Calculated properties

| Formula | Symmetry | System | Method | Remark | Result |
|---|---|---|---|---|---|
| glassy InGaZnO4 | - | O atom (neighbours Ga at 1.84 Å (which has 4 O), In at 2.10 Å (6 O), In at 2.20 Å (5 O)), defect-free, quenched sample 5, 1 eV broadening, energy scale calibrated to ZnO's measured peak | r2SCAN with a full core hole | not checked against measurements; a learned potential made the glass | oxygen K-edge photoabsorption cross section at peak 1 of 4 1.05 Mb; O K-edge XAS intensity at the top of peak 2 of 4 (as a cross section) 0.91 Mb; O K-edge absorption cross section at the 3rd of 4 peaks 0.73 Mb; peak absorption cross section σ_peak at the oxygen K edge (4th peak out of 4) 0.40 Mb |
| glassy Ga2O3 | - | O atom (bonded to 3 Ga; 2.62 Å from the defect) at interstitial H (charge +1; as a hydroxyl; nearest metals Ga at 2.2 Å, Ga at 2.3 Å, Ga at 2.6 Å, Ga at 2.9 Å and Ga at 2.9 Å) | HSE06 on r2SCAN geometries | such values missed their lab check; a learned potential made the glass; includes a lasting rearrangement of the glass | ¹⁷O NMR quadrupolar coupling parameter C_Q 5.26 MHz |
| an adlayer of PF3 on Co/Si-terminated CoSi2(110) | - | 1.21 nm² cell | rev-vdW-DF2 | not checked against measurements | average binding energy per adsorbate at 5.8 per nm², with negative meaning bound -1.04 eV |
| Ni2Al3 | P-3m1 | interstitial C, under 1 bar each of CH4 and H2, if no compound forms | PBEsol on rescaled r2SCAN geometries | not checked against measurements | log10 of the carbon solubility (atoms per host atom) at 100 °C -45.8; log10 of the carbon solubility (atoms per host atom) at 400 °C -23.0; log10 of the carbon solubility (atoms per host atom) at 800 °C -12.2 |
| c-boron nitride | - | P substituting for B (P_B), neutral, 1e20 defects/cm³ | r2SCAN + T-matrix and Boltzmann transport | this method missed its lab check | average phonon-defect scattering rate at 3 THz due to force-constant changes only 0.20 ns⁻¹; average phonon-defect scattering rate at 4 THz due to force-constant changes only 0.68 ns⁻¹; average phonon-defect scattering rate at 6 THz due to force-constant changes only 4.3 ns⁻¹; average phonon-defect scattering rate at 8 THz due to force-constant changes only 21 ns⁻¹; average phonon-defect scattering rate at 12 THz due to force-constant changes only 110 ns⁻¹; average phonon-defect scattering rate at 16 THz due to force-constant changes only 120 ns⁻¹ |
| HfZrO4 | Pc | Mg on Hf's site, an ordered alloy, in its lowest form at each charge | r²SCAN | not checked against measurements | lowest principal value of the force dipole tensor at defect charge q = -2, Fermi level at the top of the valence band (positive when it dilates the crystal) -1.1 eV; middle of the three eigenvalues of the elastic dipole P, charge state q = -2, Fermi level pinned at the VBM, P > 0 for expansion 4.9 eV; P1 in the -2 charge state for EF = Ev (elastic dipole principal values ordered P1 ≥ P2 ≥ P3, positive for dilatation of the crystal) 6.2 eV |
| the gas-phase dissociative ionization e⁻ + SnFBr → SnBr + F⁺ + 2 e⁻ | - | - | r2SCAN-D4//ωB97X-D3(BJ) | not checked against measurements | 0 K thermochemical limit for the reaction 22.59 eV |
| bare alpha-Al2O3 (0001) | - | surface O atom (bonded to 5 Al; 2.1 Å below the adsorbate-free surface's top heavy atom; one of 3 alike) beside the adsorbed product of the step SiMe2(NMe2)2 → SiMe2(NMe2)* + NMe2*, coverage 0.73 per nm² | HSE06 ΔSCF on r2SCAN+rVV10 geometries | its lab check passed, but had no case like this; the product may have lower forms | EB(O 1s) (adsorbate-free surface E_vac = 0, calibrated to one experimental line) 535.78 eV; O 1s BE shift from the substrate signal 0.55 eV |
| monoclinic hafnium dioxide | - | Cr substituting for Hf (Cr_Hf), net spin 3 μB at charge -1 and 4 μB at charge -2 | HISS | one vibration describes it poorly; the host also self-traps holes; such barriers missed their lab check, and real ones can be far lower | Marcus barrier for valence-band hole capture by the -2 charge state 1.33 eV |
| clean Cu(111) compared with amorphous SiO2 with an OH density of 4.1 nm⁻² | - | initial uptake of pentakis(dimethylamido)tantalum after the inhibitor (dimethylamino)trimethylsilane (100 Pa; a full layer wherever it stays), precursor at 10 Pa | transition-state theory on optB88-vdW//r2SCAN+rVV10 (no better than guessing on published processes) | r2SCAN+rVV10 missed its lab check on sticking probabilities; first steps on ideal surfaces, not a film's selectivity; one patch of a glass that a learned potential made; the slab has a lower form; this approach missed its lab check on selectivity; uptake on Cu(111) may be too high; uptake on SiO2 may be too high | log10 uptake rate on Cu(111) minus log10 uptake rate on SiO2 at 150 °C 37.5; log10 uptake rate on Cu(111) minus log10 uptake rate on SiO2 at 250 °C 31.9 |
| adatom of H on free-standing monolayer WSe2 (2H) under 2% biaxial tension | - | - | r2SCAN+rVV10 | the same atoms are lower as another defect; not checked against measurements | formation energy for charge state q = 0, with H2 gas as the source 1.93 eV |
| gas-phase reaction IrCp(C2H4)(CO) → IrCp(C2H4) + CO | - | - | CCSD(T)//PBE0-D3(BJ) | not checked against measurements | BDE_298 245.8 kJ mol⁻¹ |
| Hf0.5Zr0.5O2 with the monoclinic P21/c structure and dual cation substitution by La (12.5%) and W (6.25%) | - | stress-free, one quasi-random Hf13Zr13La4W2O64 cell | r2SCAN+rVV10 | not checked against measurements; the monoclinic phase is strongly distorted | orientationally averaged ε∞ 4.77 |
| gas-phase dissociative electron attachment e⁻ + GeH(NMe2) → GeH⁻ + NMe2 | - | - | B2GP-PLYP-D3(BJ)//ωB97X-D3(BJ) | not checked against measurements | 0 K thermochemical limit for the reaction 2.32 eV |
| antipolar Pbca ZrO2 (211) slab in vacuum (5 cation layers) | - | indexed on a 10.1 × 5.3 × 5.1 Å cell, bare | r2SCAN+rVV10 | not checked against measurements | vertical distance from cation layer 1 to cation layer 2, counted from the surface and averaged over the upper and lower faces 2.968 angstrom; vertical distance from cation layer 2 to cation layer 3, counted from the surface and averaged over the upper and lower faces 2.963 angstrom |
| monoclinic HfO2(001) on amorphous SiO2 | - | Hf atom (bonded to 6 O at 1.95 to 2.23 Å and 1 H at 2.43 Å; bonded to the added H; 1.1 Å into the monoclinic HfO2 from the interface) at interstitial H (charge -1; 0.8 Å into the amorphous SiO2 from the interface) in a stack | r2SCAN ΔSCF on HSE06 geometries | atoms' shifts narrowly missed their lab check; one small model of the interface; the frozen core made Hf's shifts 21% too large in test molecules | Hf 4f core-level shift (CLS) referenced to the mean binding energy within the m-HfO2 in the absence of the defect -0.68 eV |
| the gas-phase dissociative ionization e⁻ + Hf(MeCp)(NMe2)3 → Hf(NMe2)3⁺ + MeCp + 2 e⁻ | - | - | B2GP-PLYP-D3(BJ)//ωB97X-D3(BJ) | not checked against measurements | 0 K thermochemical limit for the reaction 9.65 eV |
| bare ruthenium(0001) | - | tricarbonyl(trimethylenemethane)ruthenium adsorbed on a full inhibitor layer of benzaldehyde (bound by benzaldehyde → C7H5O* + ½ H2; 2.5 per nm²), less one molecule per cell,, 1.57 nm² cell | rev-vdW-DF2//r2SCAN+rVV10 | not checked against measurements; it binds more strongly between the inhibitors | energy change on adsorption of the intact molecule (negative if bound) -0.65 eV |
| gas-phase ion-pair formation e⁻ + GeMe3(Me-amd) → GeMe2(Me-amd)⁺ + CH3⁻ + e⁻ | - | Me-amd: N,N'-dimethylacetamidinato | r2SCAN-D4//ωB97X-D3(BJ) | not checked against measurements | 0 K thermochemical limit for the reaction 7.62 eV |
| otherwise Cl-covered Si(001)-2×1 | - | reaction H* + H* → H2(g) (recombinative desorption) at the two atoms of one dimer (Ge-H and Ge-H), 2.36 nm² cell | transition-state theory on HSE06-D3(BJ)//r2SCAN+rVV10 | r2SCAN+rVV10 missed its lab check on barriers | log k (base 10, s⁻¹), 400 °C -2.9; log k (base 10, s⁻¹), 600 °C 0.9; log k (base 10, s⁻¹), 800 °C 3.3; log k (base 10, s⁻¹), 1000 °C 4.9 |
| reaction Al(N(CH3)2)(CH3)* → Al(N(CH3)2)* + CH3* on Mo(111) | - | - | rev-vdW-DF2 | this method missed its lab check | ETS − EIS, with the adsorbed reactant as initial state 0.41 eV |
| diamond cubic Si | Fd-3m | Al on Si's site next to interstitial O, charge 0, spin 1/2, about Cs symmetry, nucleus: Al with 1 O at 1.69 Å and 3 Si at 2.39 to 2.55 Å, part of the defect, 2.55 Å from the atom with the most spin | HSE06 | this charge is never the stable one; probably depends on the cell's size; sensitive to the k-mesh; the isotropic part lacks core polarization | smallest-magnitude principal component of A(²⁷Al) 20.3 MHz; intermediate-magnitude principal value of the ²⁷Al hyperfine tensor -32.1 MHz; principal ²⁷Al hyperfine coupling of largest magnitude -33.1 MHz |
| polar orthorhombic (Pca21) Hf0.5Zr0.5O2 with Er on 18.8% of the cation sites and compensating vacancies on 4.69% of the O sites | - | stress-free, one quasi-random Hf13Zr13Er6O61 cell, single domain, axis 1 the long one and 3 along the polarization as counted from fluorite | HSE06 | not checked against measurements; the polar phase is strongly distorted; a more distorted form of the stress-free polar phase is lower | C11 332 GPa; C22 385 GPa; C33 374 GPa; C23 124 GPa; C13 96 GPa; C12 127 GPa |
| a stack of HfO2/SiO2 on Si(001) (model 2) | - | interface 4, the lower (001) face of Si against SiO2 | r²SCAN | one small model of the interface; the same calculation in HSE06 missed its lab check | valence band offset, E_VBM(Si) − E_VBM(a-SiO2) 3.13 eV; conduction band offset, EC(a-SiO2) − EC(Si) 2.47 eV |